α-quartz SiO2(0001) with 9.7 geminal silanols per nm², band of the Si-O stretch of OH bonded to Si (the higher in wavenumber of 2 such; one mode per cell), 1.4 nm² cell by r²SCAN+rVV10 (remark: not checked against measurements) => infrared intensity per cell for polarization perpendicular to the surface 200 km/mol
Si(100)-(2×1) with the dangling bond of each dimer atom saturated by H, band of the Mo-Cl stretch of Cl bonded to Mo (mixed with the skeletal bend at Mo bonded to Cl, two O and Si; one mode per cell) at the reacting site after the step Si-H* + MoO2Cl2 → Si-MoO2Cl* + HCl, cell covering 1.2 square nanometres by rev-vdW-DF2 (remark: not checked against measurements; the product may have lower forms) => infrared intensity per cell for polarization perpendicular to the surface 11 km/mol